DFT results

DFT (r2SCAN) predicts that a bromine interstitial defect in copper (Cu) [Fm-3m, No. 225] (in equilibrium with Br<sub>2</sub> at 1 bar, compound phases excluded) (remark: not checked against measurements; the small cell strains the interstitial, raising its energy) has a base-10 logarithm of the solid solubility of bromine at 100 °C in atoms per matrix atom of -78.3, a base-10 logarithm of the solid solubility of bromine at 400 °C in atoms per matrix atom of -44.9 and a base-10 logarithm of the solid solubility of bromine at 800 °C in atoms per matrix atom of -29.2.